DFT results

Q: What does PBEsol ΔSCF on r²SCAN+rVV10 geometries give for a surface In atom (bonded to 4 O, and to Cl of the adsorbate; 1.1 Å below the adsorbate-free surface's top heavy atom) beside intact adsorbed GaCl3 on bare amorphous InGaZnO4 (coverage 0.86 per nm²) (remark: its lab check passed, but had no case like this; one small patch, and a learned potential made the glass; partly dissociated, with a bond stretched by over 18%; its calibration, in a metal, may not carry over)?
A: The core-level In 3d5/2 binding energy (from the vacuum level of the adsorbate-free surface, calibrated to one measured line) is 450.32 eV.